Computed values

DFT (PBEsol) gives LiHg2AlSe4 (I-4) a frequency of the lowest Γ-point optical mode (negative values denote imaginary frequencies) of 29.09 cm⁻¹.
PET-OMat-S (machine-learned potential) gives KAg2TlSe2 (P-3m1) a frequency of the lowest Γ-point optical mode (negative values denote imaginary frequencies) of 37.69 cm⁻¹.
PET-MAD-S 1.6 (machine-learned potential) gives WAlS4 (C2/m) a frequency of the lowest Γ-point optical mode (negative values denote imaginary frequencies) of 88.27 cm⁻¹.
SevenNet-0 (machine-learned potential) predicts that Cd3Be3S2Se4 (P3m1) has a frequency of the lowest Γ-point optical mode (negative values denote imaginary frequencies) of 25.50 cm⁻¹.
PET-MAD-S 1.6 (machine-learned potential) gives Sc5AgSe8 (I-4) a frequency of the lowest Γ-point optical mode (negative values denote imaginary frequencies) of -79.46 cm⁻¹.
DFT (PBEsol) predicts that AuZn2 (Immm) has a frequency of the lowest Γ-point optical mode (negative values denote imaginary frequencies) of 110.9 cm⁻¹.
DFT (PBEsol) gives In4Al2SbAs5 (P3m1) a frequency of the lowest Γ-point optical mode (negative values denote imaginary frequencies) of 26.29 cm⁻¹.
SevenNet-0 (machine-learned potential) gives Ca5Au4Mg (P4/mmm) a frequency of the lowest Γ-point optical mode (negative values denote imaginary frequencies) of 26.07 cm⁻¹.
PET-OMAD-S (machine-learned potential) gives CdGaBiTe (R3m) a frequency of the lowest Γ-point optical mode (negative values denote imaginary frequencies) of 27.56 cm⁻¹.
PET-OMat-S+D3(BJ) (machine-learned potential) gives C18H16N2O4 (P-1) (pressure: 3 GPa) a frequency of the lowest Γ-point optical mode (negative values denote imaginary frequencies) of 69.71 cm⁻¹.
rigid-ion Morse (force field) predicts that MgTiSi2O7 (C2) has a frequency of the lowest Γ-point optical mode (negative values denote imaginary frequencies) of 29.21 cm⁻¹.
vdW-DF-C09 predicts that C2H3P (Cmc21) (pressure: 4.5 GPa) has a frequency of the lowest Γ-point optical mode (negative values denote imaginary frequencies) of 95.69 cm⁻¹.
SevenNet-0 (machine-learned potential) predicts that InSeO3H (P-1) has a frequency of the lowest Γ-point optical mode (negative values denote imaginary frequencies) of 44.89 cm⁻¹.
PET-OMAD-S (machine-learned potential) predicts that MgHg2Te3 (P-3m1) has a frequency of the lowest Γ-point optical mode (negative values denote imaginary frequencies) of -28.23 cm⁻¹.
MACE-MPA-0 (machine-learned potential) gives Ba3HfGeO7 (I4mm) a frequency of the lowest Γ-point optical mode (negative values denote imaginary frequencies) of -179.7 cm⁻¹.
SevenNet-l3i5 (machine-learned potential) gives K2Pb2AsP (R3m) a frequency of the lowest Γ-point optical mode (negative values denote imaginary frequencies) of 14.99 cm⁻¹.